crystal; space group; theory; average bond length from Sr to its 9 closest atoms [angstrom]
ordered Ba0.5Sr0.5CdAs2O7; P1; PBEsol; 2.756